First-principles data

[PBEsol] hexagonal LiO in P63/mmc, -4.5% biaxial strain in the (10-10) plane: strain energy E_s = 22.14 meV/atom, average in-plane normal stress (+ tensile, − compressive) = -10.03 GPa
[r2SCAN] GdY3Al4O12 in Pm, on the lattice of GdY3Sc4O12: directional harmonic mean hole mass ⟨1/m_h*⟩⁻¹ = 1.224 mₑ, max. atomic spin moment m_s = 6.949 μB
[HISS] La2Zr2O7 in Fd-3m, -1% biaxial strain in the (001) plane: computed band gap E_g = 6.44 eV
[rVV10] GeH3Cl in Cmc21, +2% biaxial strain in the (001) plane: m_e* = 0.52 mₑ
[HSE06] LiAcFeH6 in P3m1, -1% uniaxial strain along [0001]: a-axis lattice constant = 4.796 Å, cell length c = 4.427 Å, density = 5.571 g/cm3, mean nearest-neighbour distance = 1.746 Å, smallest first-neighbour distance of lithium = 1.973 Å, maximum first-shell bond length around lithium = 1.973 Å
[PET-OMAD-S (machine-learned potential)] Mg3RuPd2Pb3 in P-62m: second-order elastic constant C44 = 36.07 GPa, Poisson's ratio ν_H in the Hill approximation = 0.346, isotropic aggregate V_P = 3.604 km s⁻¹, v_t (polycrystal) = 1.748 km s⁻¹, Debye temperature from elastic constants = 217.8 K
[r2SCAN] AgCNSe in Pnnm: volume = 22.3 A^3/atom
[r2SCAN] CuGe2SSe2 in Imm2: average DOS within approximately ±0.2 eV of the Fermi level = 0.330 states/eV per atom